First-principles data

We ran TASK on ZrAg$_{3}$NaSe$_{4}$ (space group P$\bar{4}$3m) and found that its mean electron mass is 0.35 m_e.